* Pb3C2Ge (P3m1): DFT-PBE cell parameter a 3.974 Å, cell length c 10.27 Å, mass density 8.488 g/cm^3, mean nearest-neighbor separation 2.393 Å, minimum distance between any two atoms 2.291 Å
* rutile SnO2 (P42/mnm), (001) surface, 4.8 Å film: DFT-r2SCAN calculated energy gap 1.0 eV; vs experimental value: bulk SnO2 (tetragonal, P42/mnm): band gap = 3.6 eV
* HfSTe (P3m1, trigonal): PBE+rVV10L calculated energy gap 0.0 eV
* (100) TiSe surface (Pnma, orthorhombic), 12.8 Å thin film: DFT-PBE electronic density of states near the Fermi level (within about 0.2 eV) 0.944 states/eV per atom
* HfSnPtSe6 (P3m1), neutral Hf vacancy, 36-atom cell: r2SCAN+D3(BJ) mean outward displacement of first-shell atoms from the defect site -0.008 Å, maximum change in position of a host atom 0.225 Å
* (11-20) Mg2Zn3S5 surface (R3m, rhombohedral), 5.8 Å thin film: DFT-r2SCAN electron affinity (EA) 2.9 eV
* (110) L10 NiPt surface, 3.8 Å thin film: DFT-PBE mean nearest-neighbor separation 2.550 Å, distance between the top and bottom atomic planes of the slab 1.878 Å, minimum distance between any two atoms 2.550 Å
* TiTa3NbC5 (Imm2): DFT-PBE ΔH_f -0.7 eV per atom
* ilmenite NiTiO3 (R-3): HSEsol (remark: not the ground state) calculated maximum bandgap in the neighbourhood of the Fermi energy 3.860 eV, calculated E_gap (HOMO-LUMO) 3.860 eV, largest on-site spin moment 1.681 Bohr magnetons; vs experimental value: ordered moment = 2.25 μB (ilmenite, for Ni)
* Al2PAs (P3m1, trigonal), neutral aluminum vacancy (site 5 of 6), vs. pure elements, 48 atoms/cell: DFT-PBEsol formation enthalpy 4.6 eV
* GeSi3 (Cmcm), Co substituting for Si (next to 1 Ge and 3 Si), 1 in 24: DFT-PBE (remark: doubtful) cell spin magnetic moment 0.334 Bohr magnetons, largest on-site spin moment 0.167 Bohr magnetons
* Ta3Ni2Si (Fd-3m, cubic), neutral tantalum vacancy, vs. pure elements, 24 atoms/cell: DFT-PBE (remark: doubtful: it includes the strain energy of another functional's geometry) formation enthalpy 2.3 eV
* Mg3CdZn4Se8 (P3m1, trigonal): PET-MAD-S 1.6 (machine-learned potential) ΔH_f -1.1 eV per atom
* Hf5CN4 (I4/m, tetragonal), neutral interstitial hydrogen atom, vs. pure elements, 30 atoms/cell: DFT-PBEsol (remark: doubtful: it includes the strain energy of another functional's geometry) formation enthalpy 1.3 eV
* (11-20) Li2SbNbO6 surface (R-3, rhombohedral), 5.1 Å thin film: MACE-MPA-0+D3(BJ) (machine-learned potential) surface energy γ 1.1 J/m²
* Sn3Si (P-4m2, tetragonal): DFT-PBEsol compression modulus 49 GPa